{"formula": "N at the Rh(111)/TiN(001) coincidence interface", "case": "1 solute per 1.00 nm², 16:11 surface unit cell match, twist angle 4.3°, TiN strain 2.4% and -0.8%", "xc": "r²SCAN", "remark": "not checked against measurements; an idealized interface, with no sites tried inside the TiN", "ΔE_seg for the lowest-energy segregation site, bulk Rh interstitial reference (negative = attractive) [eV]": -1.18}